Simulation summary

diamond cubic silicon, O in an interstitial position next to N at a substitutional site (O(i)–N(Si)), charge 0, spin 1/2, about C1 symmetry, nucleus: Si with 4 Si at 2.35 to 2.36 Å, 3.74 Å from the atom with the most spin by DD-PBE0 on HSE06 geometries => ∫(ρ↑ − ρ↓) dV over the atom's Voronoi cell 0.037 electrons
4H-SiC (P63mc), Cu on Si's site, 4H polytype, charge +1, spin 1, on the hexagonal site of Si, about C1 symmetry, nucleus: Si with 4 C at 1.87 to 1.89 Å, 1.87 Å from the atom with the most spin by r2SCAN on HSE06 geometries => ∫(ρ↑ − ρ↓) dV over the atom's Voronoi cell 0.007 electrons
zinc blende Si0.5Ge0.5 (No. 216), Ge vacancy (V(Ge)), an ordered alloy, charge -3, spin 1/2, about C2v symmetry, nucleus: Si with 3 Ge at 2.47 to 2.56 Å and 1 Si at 2.73 Å, with the most spin, mean of 2 alike by DD-PBE0 on HSE06 geometries (remark: a lower, rearranged state exists; the state is in doubt) => ∫(ρ↑ − ρ↓) dV over the atom's Voronoi cell 0.163 electrons
alpha-quartz silica, O interstitial next to C incorporated on the Si sublattice (O(i)–C(Si)), charge +1, spin 1/2, about C1 symmetry, nucleus: Si with 4 O at 1.60 to 1.61 Å, 3.51 Å from the atom with the most spin by HSE06 => ∫(ρ↑ − ρ↓) dV over the atom's Voronoi cell 0.000 electrons
β-silicon nitride (No. 176), O in an interstitial position next to Al incorporated on the Si sublattice (O(i)–Al(Si)), charge +1, spin 1, about C1 symmetry, nucleus: Si with 4 N at 1.71 to 1.77 Å, 1.77 Å from the atom with the most spin by PBEsol on HSE06 geometries => ∫(ρ↑ − ρ↓) dV over the atom's Voronoi cell 0.002 electrons
hafnium oxide (No. 29), O vacancy next to an O vacancy (V(O)–V(O)), charge -1, spin 1/2, on the O site with 4 Hf at a mean 2.18 Å and the O site with 4 Hf at a mean 2.18 Å, about C1 symmetry, nucleus: Hf with 5 O at 2.10 to 2.23 Å, with the most spin by HSE06 (remark: this charge is never the stable one; the electron may be partly the host's own) => ∫(ρ↑ − ρ↓) dV over the atom's Voronoi cell 0.274 electrons, local s-channel spin population (PAW-sphere projection) 0.001 electrons, net p-electron spin within the atom's projector augmented-wave sphere 0.004 electrons, atomic d spin population ρd (PAW sphere) 0.182 electrons
disilicon dinitride oxide (No. 36), Si vacancy next to an O vacancy (V(Si)–V(O)), charge 0, spin 1, about C1 symmetry, nucleus: Si with 1 O at 1.63 Å and 3 N at 1.69 to 1.74 Å, 1.69 Å from the atom with the most spin, the lower in isotropic coupling's size of 2 such by r2SCAN on HSE06 geometries (remark: the ground state is unsure) => ∫(ρ↑ − ρ↓) dV over the atom's Voronoi cell 0.005 electrons
cubic indium oxide, In vacancy (V(In)), charge 0, spin 1/2, on the In site with 6 O at a mean 2.19 Å, about C2 symmetry, nucleus: In with 5 O at 2.05 to 2.21 Å, 3.16 Å from the atom with the most spin, mean of 2 alike by r2SCAN on HSE06 geometries => ∫(ρ↑ − ρ↓) dV over the atom's Voronoi cell 0.000 electrons
IGZO (No. 10), Si incorporated on the Ga sublattice next to N incorporated on the O sublattice (Si(Ga)–N(O)), Ga and Zn ordered in rows, charge +1, spin 1/2, on the O site with 2 Ga and 2 Zn at a mean 2.03 Å, about C1 symmetry, nucleus: In with 6 O at 2.13 to 2.28 Å, 3.26 Å from the atom with the most spin by PBEsol on HSE06 geometries => ∫(ρ↑ − ρ↓) dV over the atom's Voronoi cell -0.001 electrons